PBEsol gives N(C) (next to 4 Si) in ordered Ge1.5Si5.5C (P1) (1 in every 4 substituted) a substitutional energy of -1.2 eV.
PET-OMAD-S (machine-learned potential) predicts that Pt substituting for Rh (11-fold site) in ScRh6P4 (P-6) (1 in 18) (remark: doubtful) has a substitutional energy of 0.7 eV.
PET-OMat-S (machine-learned potential) predicts that Zr substituting for Np in NpNi2 (C2/m) (1 in 12) (remark: doubtful) has a substitutional energy of -0.7 eV.
optPBE-vdW predicts that Nb(Ge) in chalcopyrite-type zinc germanium phosphide (1 in every 8 substituted) (remark: doubtful: it includes the strain energy of another functional's geometry) has a substitutional energy of 0.6 eV.
PET-OMat-S (machine-learned potential) predicts that S(P) in barium iridium phosphide BaIrP (P213) (1 in every 8 substituted) has a substitutional energy of 0.2 eV.
OFR2 predicts that Mg(Ag) in MoPd9Ag2 intermetallic (P4/mmm) (1 in every 4 substituted) has a substitutional energy of -1.7 eV.
PET-MAD-S 1.6 (machine-learned potential) gives Bi(Sn) (site 2 of 2) in cadmium tin selenide CdSn3Se4 (P4/mmm) (1 in every 12 substituted) a substitutional energy of 0.3 eV.
optPBE-vdW gives Tl(Al) in LaGa6Al intermetallic (P4/mmm) (1 in every 4 substituted) (remark: doubtful: it includes the strain energy of another functional's geometry) a substitutional energy of 1.2 eV.
SevenNet-0 (machine-learned potential) predicts that Si(P) (site 4 of 6) in AlB2P3 (P3m1) (1 in every 18 substituted) has a substitutional energy of 1.4 eV.
SevenNet-0 (machine-learned potential) gives Si(Ga) (site 2 of 3) in barium gold gallium germanide Ba2Au3Ga4Ge (C222) (1 in every 12 substituted) a substitutional energy of 0.3 eV.
PBEsol gives Ag(Nb) in A15 niobium-germanium (1 in every 24 substituted) a substitutional energy of 0.7 eV.
HSE06 gives Pt substituting for Fe in Nb2FeB2 (P4/mbm) (1 in 6) (remark: doubtful) a substitutional energy of -0.2 eV.
revTPSS gives In substituting for Ge (site 5 of 5) in SnGe5 (P21) (1 in 20) (remark: doubtful: it includes the strain energy of another functional's geometry) a substitutional energy of 0.6 eV.
PET-OMAD-S (machine-learned potential) predicts that Sn(P) (site 3 of 4) in AlGa2P2As (P3m1) (1 in every 12 substituted) has a substitutional energy of 1.8 eV.
PET-OMAD-S (machine-learned potential) predicts that K substituting for Sr (site 1 of 2) in Sr2CuO2ClBr (I4mm) (1 in 10) has a substitutional energy of 3.1 eV.
r2SCAN+rVV10 predicts that Au substituting for Mg in orthorhombic MgGeN2 (Pna21) (1 in 8) has a substitutional energy of 5.7 eV.
PBEsol gives Bi(Nb) in fergusonite yttrium niobate (C2/c) (1 in every 4 substituted) a substitutional energy of 7.2 eV.
r2SCAN+SOC predicts that Cd(Al) in Ti2Al intermetallic (I4/mmm) (1 in every 9 substituted) has a substitutional energy of 0.9 eV.
PBEsol+D3(BJ) gives Bi substituting for Mg in MgTe (F-43m) (1 in 16) (remark: doubtful) a substitutional energy of 3.2 eV.
PBEsol predicts that Ag(Pd) in ScPdAuCu intermetallic (I-4m2) (1 in every 8 substituted) has a substitutional energy of 1.1 eV.
PET-OMAD-S (machine-learned potential) gives P substituting for Te (4-fold site) in Zr4BTe4 (C2/m) (1 in 12) a substitutional energy of 0.5 eV.
r²SCAN gives Si(C) in AlZr3C2 MAX phase (P63/mmc) (1 in every 16 substituted) a substitutional energy of 2.8 eV.
MACE-MPA-0+D3(BJ) (machine-learned potential) predicts that Sb(Te) (site 3 of 4) in cadmium zinc telluride Cd5ZnTe6 (R3) (1 in every 12 substituted) has a substitutional energy of 1.2 eV.
MACE-MPA-0 (machine-learned potential) gives Mg(Li) in lithium thallium bismuth chloride Li2TlBiCl6 (R-3) (1 in every 6 substituted) a substitutional energy of -0.2 eV.
GAM gives Ba(K) in potassium indium hydride KInH (R-3m) (1 in every 8 substituted) (remark: doubtful) a substitutional energy of 0.0 eV.
LDA predicts that Ge(Si) (4-fold site) in zirconium nickel silicide Zr2NiSi2 (C2/m) (1 in every 12 substituted) (remark: doubtful: it includes the strain energy of another functional's geometry) has a substitutional energy of 0.4 eV.
PBEsol predicts that Zn(Ge) in Co2SrGeP (I4mm) (1 in every 5 substituted) has a substitutional energy of 0.8 eV.
LDA predicts that Pd(Pt) (next to 6 Mg and 3 Sc) in MgScPt intermetallic (P31m) (1 in every 18 substituted) (remark: doubtful: it includes the strain energy of another functional's geometry) has a substitutional energy of 0.7 eV.
r2SCAN+rVV10 predicts that Sc substituting for La in CaLaFe2O6 (Pmn21) (1 in 4) (remark: doubtful: it includes the strain energy of another functional's geometry) has a substitutional energy of 1.3 eV.
r²SCAN gives Mo(Mn) in Heusler AlFe2Mn (1 in every 8 substituted) (remark: not the ground state; doubtful) a substitutional energy of 0.2 eV.
MACE-MPA-0+D3(BJ) (machine-learned potential) predicts that As substituting for S (next to 3 Ca and 3 Sb) in Ca3Sb2S4Te2 (R-3m) (1 in 16) has a substitutional energy of 1.6 eV.
r²SCAN gives C(N) (site 4 of 6) in scandium indium aluminum nitride Sc2In3AlN6 (Pmm2) (1 in every 12 substituted) a substitutional energy of 3.7 eV.